Simulation summary

gamma-Ti₃O₅ in C2/c, no. 15 | HSE12s | DOS near EF (about ±0.4 eV) 0.106 states/eV per atom
VHf₆Sb₂ in P31m, no. 157, neutral vanadium-on-Sb antisite, cell size N_atoms = 27 | PBEsol+DMFT | maximum long-time d-shell magnetic moment in the paramagnetic phase 0.566 Bohr magnetons | max. d-shell μ_inst 2.023 Bohr magnetons